| crystal | space group | case | functional | largest on-site spin moment [Bohr magnetons] |
|---|---|---|---|---|
| hexagonal gadolinium oxide | - | - | PBEsol | 6.778 |
| cubic aluminum arsenide (AlAs) | Pa-3 | neutral missing arsenic atom (v_As), supercell of 32 atoms | PBE | 0.044 |